DFT results

Compound  Symmetry  Case  expt.  Functional  Remark  Result
NaLuO2  I41/amd  Pb substituting for Na, 1 in 8  -  vdW-DF-cx  -  calculated widest DOS gap near the Fermi level E_F 2.238 eV; calculated gap between the highest occupied and lowest unoccupied levels 0.424 eV
Cs2MnH5F  I4mm  -  -  GGA-PBE  -  magnetization M 0.33 μ_B/atom
L11 CuPt  R3̄m, #166  (101̄0)-oriented surface, 3.9 Å slab  -  PET-OMat-S (machine-learned potential)  -  surface energy 1.76 J/m²
C₂GeSi  R3m, #160  (112̄0)-oriented surface, H-terminated 6.3 Å slab  -  BLYP+D3  -  E_vac − E_CBM 1.78 eV
Cd₂SeTe  P3m1, #156  (112̄0)-oriented surface, 11.3 Å slab  -  HSEsol  -  calculated minimum direct band gap 1.936 eV
CdSeTeZn  P3m1, #156  (112̄0)-oriented surface, 6.4 Å slab  -  GGA-PBEsol  -  surface energy 0.21 J/m²
Ge₂Sb₂Se₅  P3̄m1, #164  -  -  DFT-LDA  -  V/N 23.6 Å³ per atom
α-magnesium metal  -  neutral Mg vacancy, supercell size: 36 atoms, reference: pure elements  Mg (P63/mmc): vacancy formation energy 85.8 kJ/mol  r²SCAN  doubtful  formation energy 0.98 eV